## Y5RhAu4 (P4/mmm), neutral Y vacancy (site 2 of 3), 40-atom cell
r2SCAN results
average outward movement of the atoms coordinating the defect site: 0.201 Å
largest displacement magnitude among host-lattice atoms: 0.410 Å

## Hf2PtSi2 (P4/mbm, tetragonal), neutral Pt antisite on the Hf site (Pt_{Hf}), supercell of 40 atoms
r2SCAN results
remark: doubtful: the result may have an error that comes from the set-up or the analysis
average outward movement of the atoms coordinating the defect site: -0.007 Å

## La2Rh3Co2B4 (Fmmm, orthorhombic), neutral vacant La site (Va_{La}), supercell of 33 atoms
r2SCAN results
average outward movement of the atoms coordinating the defect site: -0.029 Å
largest displacement magnitude among host-lattice atoms: 0.450 Å

## NbMoCr4 (F-43m), neutral Cr vacancy, 24-atom cell
r2SCAN results
average outward movement of the atoms coordinating the defect site: -0.095 Å
largest displacement magnitude among host-lattice atoms: 0.101 Å